Calculated properties

## film of HfO2 on SiO2-covered Si(001), O vacancy (charge 0; 0.9 Å into the amorphous SiO2 from the SiO2/HfO2 interface nearest the channel's upper face; nearest its centre are O at 2.4 Å, Hf at 2.5 Å and O at 2.5 Å) in a stack
PBEsol on HSE06 geometries results
remark: atoms' shifts narrowly missed their lab check; one small model of the interface; includes a wider rearrangement of the stack; its carriers may lie in a trap of the stack's own; atoms move off their sites; a lower structure may be missing
initial-state ΔBE(O 1s) due to the defect (single atom, highest ΔBE of 3 site types 3.2 Å from defect center): 0.31 eV
initial-state contribution to the defect-induced O 1s binding-energy shift of an atom 3.4 Å from the defect's center: 0.11 eV
initial-state contribution to the defect-induced Si 2p binding-energy shift of an atom 3.4 Å from the defect's center: -0.01 eV
initial-state Si 2p BE shift due to the defect for the atom with the lower of 2 distinct values 3.6 Å from its center: 0.03 eV
defect-induced Si 2p BE shift without final-state effects (one atom 3.6 Å from the defect center, higher signed value of the 2 site types there): 0.16 eV

## amorphous Ga-Zn-O with Ga:Zn = 5:1, Ga atom (neighbours O at 1.79, 1.87 and 1.94 Å; nearest metal Ga at 3.01 Å; 1.7 Å from the defect) at an O vacancy (charge +1; the missing O was bonded to 3 Ga; nearest metals Ga at 1.5 Å, Ga at 1.7 Å, Ga at 3.0 Å, Ga at 3.2 Å and Ga at 3.6 Å)
HSE06 on r2SCAN geometries results
remark: a learned potential made the glass; this form is never the stable one in HSE06
s-projected atomic spin population (PAW sphere): 0.042 electrons
p-projected spin density integrated over the atomic PAW sphere: 0.068 electrons
atomic d spin population ρ_d within the PAW radius: 0.018 electrons

## amorphous Ga-Zn-O with Ga:Zn = 1:1, O atom (bonded to 1 Ga and 3 Zn; 3.89 Å from the defect) at interstitial H (charge +1; as a hydroxyl; nearest metals Zn at 2.2 Å, Ga at 2.3 Å, Zn at 2.4 Å, Zn at 2.6 Å and Ga at 2.6 Å)
DFT-r2SCAN results
remark: such values missed their lab check; a learned potential made the glass
¹⁷O quadrupolar coupling constant C_Q: 2.95 MHz
quadrupolar asymmetry parameter η_Q: 0.73

## La,Y-codoped m-HfO2 (P21/c), 3.12% La and 3.12% Y per cation site, compensating V_O on 1.56% of O sites, stress-free, Hf30LaYO63 SQS supercell, one configuration
DFT (LDA) results
remark: not checked against measurements
energy relative to the polar orthorhombic Pca2_1 phase: -28.6 meV per formula unit

## gaseous GaH3(OMe2), name: (dimethyl ether)trihydridogallium
binary-encounter-Bethe (BEB) theory on G0W0 levels//ωB97X-D3(BJ) results
remark: not checked against measurements
electron-impact TICS at 100 eV: 11.8 Å²
electron-impact TICS at 200 eV: 9.67 Å²
electron-impact TICS at 500 eV: 5.97 Å²
electron-impact TICS at 1000 eV: 3.74 Å²

## defect complex of Zn_In and H near the interface of amorphous HfO2 on amorphous In2O3, 3.1 Å into the a-In2O3 from interface 1
DFT-HSE06 results
remark: one site in one model; includes a wider rearrangement of the stack; its depth differs with its charge; not checked against measurements
E_bind of H (isolated-atom reference, positive = stable against loss of the atom), same charge 0 with and without the atom: 5.54 eV

## intermediate of the gas-phase protolysis Ru(C2H5)Cp(CO)2 + CH3OH → Ru(CH3O)Cp(CO)2 + C2H6, singlet, in which the incoming O or N is bound to a CO's carbon
ωB97X-D3(BJ) results
entropy difference ΔS vs. free reactants (298 K, 1 bar): -161.4 J/(mol K)
additional inter-reactant Ru–H bond distance: 1.89 Å
Mayer bond order (MBO) of the additional Ru–H bond linking the reactants: 0.16
additional inter-reactant C–O bond distance: 1.38 Å
Mayer bond order (MBO) of the additional C–O bond linking the reactants: 0.91
total Hirshfeld charge of the reactant 1 fragment: 0.02 e

## GdScO3 in its perovskite form, (111) epilayer with 0% biaxial strain, sp. gr. P21/c
DFT-PBEsol results
remark: not checked against measurements; functionals give different space groups
elastic strain energy relative to the stress-free state: 29.9 meV per formula unit
½(σ_11 + σ_22) in the film plane (positive when tensile): 2.8 GPa